Computed values

With r2SCAN meta-GGA, we obtain for Er₂HfSeS₄ [Pnma] (temperature: 300) a lattice thermal conductivity in its best direction at 300 K by the Boltzmann equation in r2SCAN of 3.53 W/(m K), a mean lattice thermal conductivity with one isotope of each element at 300 K by the Boltzmann equation in r2SCAN of 3.16 W/(m K), a share of the heat-carrying phonons' scattering that is by four-phonon collisions at 300 K by the Boltzmann equation in r2SCAN of 3.3 %, a free path beyond which half of the heat is carried at 300 K by the Boltzmann equation in r2SCAN of 39.4 nm, a lattice thermal conductivity along a at 300 K by the Boltzmann equation in r2SCAN of 2.37 W/(m K) and a lattice thermal conductivity along b at 300 K by the Boltzmann equation in r2SCAN of 3.48 W/(m K).